Simulation summary

compound, space group, method, result
Li2TiBr6, P-31m, rev-vdW-DF2, density 3.964 g/cm³; mean distance to the nearest neighbour 2.563 Å; lattice constant a 6.532 Å; lattice constant c 6.136 Å; mean distance from the Ti site to its 6 nearest neighbours 2.528 Å
Ba2HfO4, I4/mmm, DFT-PBEsol, lowest optical phonon at the zone centre (negative if imaginary) 83.39 cm⁻¹; mean electronic relative permittivity 4.446; long-wavelength refractive index (mean over directions) 2.109; birefringence (extraordinary less ordinary index) 0.030